Calculated properties

Task: estimate the r2SCAN result for Al9Y2La (space group R-3m).
Answer: 5d-projected electron count per La site in the occupied bands 2.4, occupied La 5d band center relative to the Fermi level -2.31 eV, 4f-projected electron count per La site in the occupied bands 0.2, occupied La 4f band center relative to the Fermi level -1.31 eV, 4d-projected electron count per Y site in the occupied bands 2.2 and occupied Y 4d band center relative to the Fermi level -2.08 eV

Task: estimate the r2SCAN+rVV10 result for C15H19NO4 (space group P-1).
Answer: 2p-projected electron count per C site in the occupied bands 2.7, C 2p-band center vs. VBM (occupied states) -5.36 eV, 1s-projected electron count per H site in the occupied bands 0.7, H 1s-band center vs. VBM (occupied states) -5.78 eV, 2p-projected electron count per O site in the occupied bands 4.5 and O 2p-band center vs. VBM (occupied states) -4.72 eV

Q: What does r2SCAN+U+rVV10 give for CoO2 (space group C2/m)?
A: The 3d-projected electron count per Co site in the occupied bands is 6.9, the Co 3d-band center vs. VBM (occupied states) is -3.58 eV, the 2p-projected electron count per O site in the occupied bands is 4.8 and the O 2p-band center vs. VBM (occupied states) is -3.06 eV.

Task: estimate the r2SCAN+rVV10 result for In2BeI4 (space group P2_1).
Answer: 5s-projected electron count per In site in the occupied bands 1.9, In 5s-band center vs. VBM (occupied states) -2.79 eV, 5p-projected electron count per In site in the occupied bands 0.9, 5p-projected electron count per I site in the occupied bands 5.1 and I 5p-band center vs. VBM (occupied states) -2.22 eV

Task: estimate the r2SCAN+rVV10 result for Cs4US8C8N8 (space group P4/n).
Answer: 2p-projected electron count per C site in the occupied bands 2.1, C 2p-band center vs. VBM (occupied states) -4.98 eV, 2p-projected electron count per N site in the occupied bands 3.6, N 2p-band center vs. VBM (occupied states) -4.35 eV, 3p-projected electron count per S site in the occupied bands 4.3 and S 3p-band center vs. VBM (occupied states) -2.84 eV

Task: estimate the r2SCAN result for Sc2PtAg (space group Fm-3m).
Answer: 3d-projected electron count per Sc site in the occupied bands 1.8, occupied Sc 3d band center relative to the Fermi level -2.38 eV, 5d-projected electron count per Pt site in the occupied bands 9.0, occupied Pt 5d band center relative to the Fermi level -3.68 eV, 4d-projected electron count per Ag site in the occupied bands 9.7 and occupied Ag 4d band center relative to the Fermi level -5.64 eV

Q: What does r2SCAN give for CdRhCsH6 (space group P312)?
A: The 5p-projected electron count per Cs site in the occupied bands is 6.0, the Cs 5p-band center vs. VBM (occupied states) is -8.07 eV, the 4d-projected electron count per Rh site in the occupied bands is 8.4, the Rh 4d-band center vs. VBM (occupied states) is -1.58 eV, the 4d-projected electron count per Cd site in the occupied bands is 10 and the Cd 4d-band center vs. VBM (occupied states) is -7.29 eV.

Q: What does r2SCAN give for PmPr2K3O6 (space group C2/m)?
A: The 2p-projected electron count per O site in the occupied bands is 5.0 and the O 2p-band center vs. VBM (occupied states) is -0.87 eV.

Q: What does r2SCAN give for SnRu3Ti2 (space group P4/mmm)?
A: The 3d-projected electron count per Ti site in the occupied bands is 2.7, the occupied Ti 3d band center relative to the Fermi level is -3.00 eV, the 4d-projected electron count per Ru site in the occupied bands is 7.5, the occupied Ru 4d band center relative to the Fermi level is -3.16 eV, the 5s-projected electron count per Sn site in the occupied bands is 1.2 and the occupied Sn 5s band center relative to the Fermi level is -9.45 eV.

Q: What does r2SCAN+rVV10 give for Sn4Bi (space group P21/c)?
A: The 6p-projected electron count per Bi site in the occupied bands is 3.1 and the occupied Bi 6p band center relative to the Fermi level is -2.85 eV.

Q: What does r2SCAN+rVV10 give for BaCs6O4 (space group P6_3mc)?
A: The 5p-projected electron count per Cs site in the occupied bands is 5.9, the Cs 5p-band center vs. VBM (occupied states) is -8.80 eV, the 5p-projected electron count per Ba site in the occupied bands is 5.9, the Ba 5p-band center vs. VBM (occupied states) is -11.15 eV, the 2p-projected electron count per O site in the occupied bands is 5.4 and the O 2p-band center vs. VBM (occupied states) is -0.64 eV.

Task: estimate the r2SCAN+rVV10 result for SrTe3 (space group P4/mmm).
Answer: 5s-projected electron count per Te site in the occupied bands 1.9, occupied Te 5s band center relative to the Fermi level -11.19 eV, 5p-projected electron count per Te site in the occupied bands 4.5 and occupied Te 5p band center relative to the Fermi level -2.78 eV

Task: estimate the r2SCAN result for Al3Ag6La2 (space group P-62m).
Answer: 5d-projected electron count per La site in the occupied bands 2.3, occupied La 5d band center relative to the Fermi level -1.98 eV, 4f-projected electron count per La site in the occupied bands 0.1, occupied La 4f band center relative to the Fermi level -1.76 eV, 4d-projected electron count per Ag site in the occupied bands 9.8 and occupied Ag 4d band center relative to the Fermi level -5.13 eV

Task: estimate the r2SCAN+rVV10 result for C16H12F16I2N2 (space group P-1).
Answer: 5p-projected electron count per I site in the occupied bands 4.9, I 5p-band center vs. VBM (occupied states) -0.39 eV, 2p-projected electron count per F site in the occupied bands 5.2 and F 2p-band center vs. VBM (occupied states) -5.54 eV

Q: What does r2SCAN give for ordered K2.5Na0.5S2O6Cl (space group P4/mnc)?
A: The 2p-projected electron count per O site in the occupied bands is 4.9 and the O 2p-band center vs. VBM (occupied states) is -2.90 eV.

Task: estimate the r2SCAN result for In4Au3AgBa2 (space group P-4m2).
Answer: 5s-projected electron count per In site in the occupied bands 1.5, occupied In 5s band center relative to the Fermi level -5.39 eV, 5p-projected electron count per In site in the occupied bands 2.4 and occupied In 5p band center relative to the Fermi level -2.50 eV

Q: What does r2SCAN give for Rh5CoSc2B2 (space group P4/mbm)?
A: The 3d-projected electron count per Sc site in the occupied bands is 1.7, the occupied Sc 3d band center relative to the Fermi level is -2.91 eV, the 3d-projected electron count per Co site in the occupied bands is 7.5, the occupied Co 3d band center relative to the Fermi level is -3.07 eV, the 4d-projected electron count per Rh site in the occupied bands is 8.3 and the occupied Rh 4d band center relative to the Fermi level is -3.16 eV.

Task: estimate the r2SCAN result for AgRh5La8 (space group I-4).
Answer: 5d-projected electron count per La site in the occupied bands 2.1, occupied La 5d band center relative to the Fermi level -2.06 eV, 4f-projected electron count per La site in the occupied bands 0.2, occupied La 4f band center relative to the Fermi level -1.99 eV, 4d-projected electron count per Rh site in the occupied bands 8.4 and occupied Rh 4d band center relative to the Fermi level -2.46 eV

Task: estimate the r2SCAN+rVV10 result for CuInI4 (space group I-4).
Answer: 3d-projected electron count per Cu site in the occupied bands 9.8, Cu 3d-band center vs. VBM (occupied states) -0.99 eV, 5s-projected electron count per In site in the occupied bands 1.1, In 5s-band center vs. VBM (occupied states) -6.53 eV, 5p-projected electron count per In site in the occupied bands 1.6 and 5p-projected electron count per I site in the occupied bands 5.3

Task: estimate the r2SCAN result for KAsTeO6 (space group P312).
Answer: 5s-projected electron count per Te site in the occupied bands 0.8, Te 5s-band center vs. VBM (occupied states) -9.17 eV, 5p-projected electron count per Te site in the occupied bands 1.3, Te 5p-band center vs. VBM (occupied states) -4.73 eV, 2p-projected electron count per O site in the occupied bands 5.0 and O 2p-band center vs. VBM (occupied states) -1.87 eV

Task: estimate the r2SCAN+U result for MnTiTaO6 (space group P42nm).
Answer: 2p-projected electron count per O site in the occupied bands 4.9 and O 2p-band center vs. VBM (occupied states) -3.69 eV

Task: estimate the r2SCAN result for Ga3Nb4Sc2C3 (space group C2/c).
Answer: 4p-projected electron count per Ga site in the occupied bands 2.3, occupied Ga 4p band center relative to the Fermi level -2.98 eV, 2p-projected electron count per C site in the occupied bands 3.2 and occupied C 2p band center relative to the Fermi level -4.04 eV

Q: What does r2SCAN+rVV10 give for C12H11F3N6 (space group P-1)?
A: The 2p-projected electron count per C site in the occupied bands is 2.6, the C 2p-band center vs. VBM (occupied states) is -4.90 eV, the 1s-projected electron count per H site in the occupied bands is 0.7, the H 1s-band center vs. VBM (occupied states) is -5.20 eV, the 2p-projected electron count per N site in the occupied bands is 3.4 and the N 2p-band center vs. VBM (occupied states) is -3.60 eV.

Q: What does r2SCAN give for LaLiSiO4 (space group P2_1/c)?
A: The 2p-projected electron count per O site in the occupied bands is 5.0 and the O 2p-band center vs. VBM (occupied states) is -1.86 eV.